monoclinic Ba<sub>6</sub>Bi<sub>2</sub>SbBr<sub>3</sub> (No. 12) | SevenNet-0 (machine-learned potential) | bulk modulus B<sub>0</sub>: 39 GPa
dhcp palladium, ε_[11-20] = -1.6%, uniaxial | LAK | DOS within ~0.2 eV of E<sub>F</sub>: 2.233 states/eV per atom | average v<sub>F</sub>: 2.210 10⁵ m/s | energy difference ΔE with respect to the unstrained lattice: 0.510 meV atom⁻¹ | uniaxial stress (+ tensile, − compressive): -0.823 GPa
tetragonal Ga<sub>2</sub>At<sub>3</sub> (No. 141), -0.75% isotropic strain within the (110) plane | TPSS (remark: doubtful) | DOS within ~0.2 eV of E<sub>F</sub>: 0.149 states/eV per atom
tetragonal WPd<sub>2</sub>In (No. 123) | DFT (PBEsol) (remark: doubtful) | basal-plane resistivity due to electron-phonon scattering at 300 K: 17.63 μΩ-cm | c-axis electron-phonon resistivity at 300 K: 13.68 μΩ-cm | electron-phonon coupling parameter: 0.469 | electron MFP at 300 K: 7.663 nm
trigonal ScGe<sub>2</sub>SbSe<sub>5</sub> (No. 156) | r²SCAN+rVV10 | mean atomic volume: 25 Å3/atom
monoclinic Sn<sub>5</sub>Pb<sub>3</sub>Si<sub>2</sub> (No. 8) | r2SCAN meta-GGA | E<sub>f</sub>: 0.2 eV/atom
monoclinic Mg<sub>4</sub>AsPN<sub>6</sub> (No. 8) | r²SCAN+D3(BJ) | mean high-frequency relative permittivity: 4.160 | isotropically averaged refractive index n(λ → ∞): 2.040
trigonal Sr<sub>3</sub>SSe<sub>2</sub> (No. 164) | r2SCAN meta-GGA | minimum optical phonon frequency ω<sub>min</sub> at the Γ point (imaginary modes negative): 79.66 cm^-1 | mean high-frequency relative permittivity: 4.558 | isotropically averaged refractive index n(λ → ∞): 2.135 | optical birefringence (extraordinary minus ordinary): -0.003
monoclinic Ba<sub>2</sub>AgAuO<sub>4</sub> (No. 12) | DFT (PBEsol) (remark: without LO-TO splitting) | highest optical phonon frequency at Γ: 578 cm^-1
hexagonal KScO<sub>2</sub> (No. 194) | SevenNet-l3i5 (machine-learned potential) | mean atomic volume: 14 Å3/atom
trigonal CaScCu<sub>2</sub>Ge<sub>2</sub> (No. 164) | MACE-MPA-0 (machine-learned potential) | E<sub>f</sub>: -0.6 eV/atom
orthorhombic hafnium digermanide (No. 63), +1.5% isotropic strain within the (001) plane | r²SCAN+D3(BJ)-ATM | DOS within ~0.2 eV of E<sub>F</sub>: 0.280 states/eV per atom | energy difference ΔE with respect to the unstrained lattice: 5.190 meV atom⁻¹ | avg. in-plane stress (+ = tension): 3.059 GPa
monoclinic Ga<sub>3</sub>Al<sub>2</sub>N<sub>4</sub>P (No. 8) | HISS | mean atomic volume: 12 Å3/atom
trigonal ordered LaPtSb<sub>0.5</sub>P<sub>0.5</sub> (No. 156) | DFT (PBEsol) | minimum optical phonon frequency ω<sub>min</sub> at the Γ point (imaginary modes negative): 58.57 cm^-1
orthorhombic Pt<sub>4</sub>AgTiCu<sub>4</sub> (No. 47) | r2SCAN meta-GGA | theoretical bandgap: 0.0 eV
orthorhombic Au<sub>2</sub>SiSe<sub>3</sub> (No. 36) | HSE06 hybrid DFT (remark: doubtful: it relaxed to a cell whose proportions differ from the given one's by over 8%) | mean atomic volume: 30 Å3/atom